First-principles data

Cd₃Br₅Cl [Cm, monoclinic] was studied in PBE+D3(BJ), where its volume per atom equals 29 Å³ per atom.

Within GGA-PBEsol, Nb₃Ta₃AsP₅ [Cm, monoclinic] is found to have a volume per atom of 16 Å³ per atom.